| Compound | System | Functional | Remark | Result |
|---|---|---|---|---|
| step in which adsorbed C$_{2}$H$_{5}$ and adsorbed O react to give adsorbed C$_{2}$H$_{4}$ and adsorbed OH on Cu(111) | - | optB88-vdW//rev-vdW-DF2 | not checked against measurements | reaction energy relative to isolated adsorbed species, without coadsorbate interactions -0.46 eV |
| monoclinic Ga$_{2}$O$_{3}$ | vacancy-Ti pair (V$_\text{Ga}$–Ti$_\text{Ga}$), charge 0, spin 1, on the Ga site with 4 O at a mean 1.84 Å and the Ga site with 4 O at a mean 1.84 Å, about C2h symmetry | DD-PBE0 on HSE06 geometries | - | total gallium spin population -0.03 electrons; total oxygen spin population 2.03 electrons; total titanium spin population 0.00 electrons |
| wurtzite-structure Zn$_{0.67}$Mg$_{0.33}$O with 4.17% cation-site occupancy by tin and 4.17% charge-compensating metal-site vacancies | stress-free, Zn$_{28}$Mg$_{16}$Sn$_{2}$O$_{48}$ SQS supercell, one configuration, monodomain | r2SCAN | the same calculation in r2SCAN+rVV10 missed its lab check; functionals disagree widely | piezoelectric tensor component d$_{33}$ 54.2 pm/V; piezoelectric strain coefficient d33,f of a laterally clamped film, along c 21.25 pm/V |
| aqueous cleavage of the Ti-N bond of Ti(NH2)3-NHTi(NH2)3 (a cluster model of a nitrogen-rich nitride of Ti) by H3PO4 | 3 additional explicit waters, etchant concentration 1 mol/L, via initial coordination of the entering group to the metal | ωB97M-V/C-PCM//B3LYP-D4 | this method missed its lab check; in ωB97M-V/SMD it lies below a neighboring minimum, so is no barrier from that side; includes the metal's uptake of water; the metal may hold too few waters; forms with a further bridge, which can be much lower, were left out | first transition-state free energy referenced to the reactants at infinite separation (titanium–oxygen bond formation, 25 °C) -349.5 kJ mol⁻¹ |
| CoCl(a) → Co(a) + Cl(a) dissociation step on the Si-terminated CoSi$_{2}$(111) facet | - | r²SCAN+rVV10//rev-vdW-DF2 | this method puts whole depositions too far uphill | reaction energy relative to isolated adsorbed species, without coadsorbate interactions -0.33 eV |
| a Si dangling bond (backed by two Si and one Ge) near the interface of HfO2/SiO2 on Si0.75Ge0.25(001) strained to Si | 0.4 Å into the Si0.75Ge0.25 from interface 1, the upper (001) face of Si0.75Ge0.25 against SiO2, total charge 0, reaction: Si• + H2 → Si-H + H | HISS + transition-state theory with a kT/h prefactor | one path at one site in one model; the released atom ends up bonded, not free; the same calculation in HSE06 missed its lab check | log10(k$_{f}$/s⁻¹) with zero-point energy correction at 125 °C -1.6; log10(k$_{f}$/s⁻¹) with zero-point energy correction at 400 °C 4.5 |
| diamond cubic Si | interstitial Zr atom (Zr$_\text{i}$), charge +1, spin 3/2, about Td symmetry, nucleus: Si with 4 Si at 2.35 to 2.36 Å, 5.96 Å from the atom with the most spin, mean of 12 alike | HSE06 | the isotropic part lacks core polarization | ²⁹Si isotropic hyperfine coupling constant -3.51 MHz; b(²⁹Si) (A∥ = a + 2b) -0.24 MHz |
| the gas-phase ion-pair formation e⁻ + NI2 → NI⁺ + I⁻ + e⁻ | - | PBE0-D3(BJ)//ωB97X-D3(BJ) | not checked against measurements | thermochemical threshold at 0 K 8.25 eV |
| one Ru atom on free-standing monolayer 1H-WSe2 with one W vacancy | - | rev-vdW-DF2 on r²SCAN+rVV10 geometries | the same calculation in r2SCAN+rVV10 missed its lab check | adsorption energy at the most stable site, relative to the isolated atom (positive = bound) 10.42 eV; ΔE$_{min}$ (ref. adatom on pristine sheet) -7.91 eV |
| ZrCl$_{4}$ on clean TiN(100) | molecular adsorbate, areal density 0.86 nm⁻² | r²SCAN+rVV10 | this method missed its lab check | adsorption energy E$_{ads}$ (negative = exothermic) -3.86 eV |
| bare monoclinic HfO2(001) | surface Hf atom (bonded to 6 O, and to F of the adsorbate; 1.1 Å below the adsorbate-free surface's top heavy atom) beside reacted WF6 (split into F5OW (with O from the slab, on Hf) and F (on Hf)), coverage 0.95 per nm² | r²SCAN ΔSCF on r²SCAN+rVV10 geometries | its lab check passed, but had no case like this; the surface is metastable, as it has a lower form; its calibration, in a metal, may not carry over; other products may be lower; less sure for a transition metal in a compound | Hf 4f7/2 XPS peak position on a binding-energy scale zeroed at the adsorbate-free surface's vacuum level and calibrated with one measured line 21.96 eV |
| the reaction Ru(dmpd)* → Ru* + dmpd* on Ru(10-11) | dmpd: 2,4-dimethylpentadienyl | rev-vdW-DF2 | this method puts whole depositions too far uphill | reaction energy relative to isolated adsorbed species, without coadsorbate interactions -0.09 eV |